monoclinic MgPb2SnTeS3 (Pm, #6) / PBEsol / cell volume per atom: 26 A^3/atom
tetragonal zinc titanium nitride (I-42d, #122), +3% biaxial strain in the (001) plane / PBEsol / cell volume per atom: 12 A^3/atom
orthorhombic YIn2Ga2N5 (Imm2, #44) / PET-MAD-S 1.6+D3(BJ) (machine-learned potential) / bulk modulus B: 150 GPa
V2AlC MAX phase (P63/mmc), +4.5% uniaxial strain along [1-100] / PBEsol+DMFT / maximum PM-phase persistent d-shell moment: 0.151 μB / largest unscreened (instantaneous) d-shell local moment: 1.798 μB / quasiparticle mass enhancement: 1.223